DFT results

single Au atom on suspended single-layer GaSe with one V_Se in the top face; rev-vdW-DF2 on r2SCAN+rVV10 geometries (remark: not checked against measurements; the highest hop lies on one face, not in the crossing); barrier to pass through the sheet from where it lands (from above) 2.50 eV; barrier to pass through the sheet from where it lands (from below) 0.32 eV